DFT results

ordered Hf0.5Ti0.5SnS4 [C2/m] was studied in r2SCAN meta-GGA, where its energy of mixing ΔE_mix (reference states: TiSnS4 and HfSnS4, both in space group Imma) equals 2.655 meV/atom.